Calculations on Nb2W5Mo5 [C2/m] with DFT (r2SCAN) yield a bulk elastic modulus of 277 GPa.

With hybrid DFT (HSE06), we obtain for SnSb2Te4 [R-3m] a calculated minimum direct band gap of 0.46 eV and a calculated Eg (with SOC) of 0.09 eV.